hydroxylated monoclinic HfO2(001), with 7.6 bridging OH per nm², then modified (OH replaced by Cl: 0.9 per nm²), recoil ejection of HfCl from the surface, kick along the outward normal to the group HfCl as a whole with ligands that it shared with its neighbours, which has 5 Hf-O and 1 Cl-Hf bonds to the surface and whose Hf lies 1.80 Å below the highest atom, 1.06 nm² cell at 0 K, one trajectory after a recoil of 18.21 eV, the departing fragment being the kicked atoms with any ligands that hung on them, less any that have broken away | r2SCAN molecular dynamics (remark: may be off, as the trajectory didn't conserve energy well) | kinetic energy of the departing fragment along the normal (at 140.8 fs) 2.55 eV | kinetic energy of the departing fragment along the normal (at 172.3 fs) 2.57 eV | kinetic energy of the departing fragment along the normal (at 205.3 fs) 2.24 eV | kinetic energy of the departing fragment along the normal (at 242.83 fs) 1.75 eV | kinetic energy of the departing fragment along the normal (at 283.3 fs) 1.66 eV | kinetic energy of the departing fragment along the normal (at 322.3 fs) 1.73 eV
low quartz (SiO₂), (S(O)–Naᵢ) defect complex, most stable geometry for each charge state | HSE06 (remark: depends on the cell's size; not checked against measurements) | relaxation volume (charge -1, Fermi level at the valence band top) 42.9 Å³ | relaxation volume (charge -1, Fermi level at the conduction band bottom) 26.0 Å³ | slope of the formation energy with tensile biaxial strain in the (001) plane (charge -1, Fermi level at the valence band top) -136 meV/% | slope of the formation energy with tensile strain under uniaxial stress along [100] (charge -1, Fermi level at the valence band top, minimum over orientations) -100 meV/% | slope of the formation energy with tensile strain under uniaxial stress along [100] (charge -1, Fermi level at the valence band top, maximum over orientations) -28 meV/%